Simulation summary

Calculations on Tl8C4Te2SeS (R3m) ((11-20)-plane biaxial strain: +1%) with PET-OMat-S+D3(BJ) (machine-learned potential) yield a volume per atom of 25.5 Å³ per atom.